Q: What does RPBE + dilute-defect thermodynamics give for ReAl$_6$ in Cmcm (Al-rich by 0.2 at.%) (remark: the same calculation in r2SCAN missed its lab check on diffusion in compounds; a lower path may exist)?
A: The effective activation energy for diffusion via Re interstitials along the b axis at 300 °C (formation + migration) is 5.04 eV.